DFT results

Formula; Space group; Method; Plasma frequency [eV]; r.m.s. Fermi speed [×10⁵ m/s]; Figure of merit ρ0λ [×10⁻¹⁶ Ω m²]; Smallest intraband plasma frequency [eV]; Largest principal plasma frequency [eV]; Resistivity scaling figure of merit ρλ for the best axis [×10⁻¹⁶ Ω m²]
Ag₅As; Amm2, #38; DFT (r2SCAN); 5.72; 9.16; 14.4; 5.24; 6.29; 11.4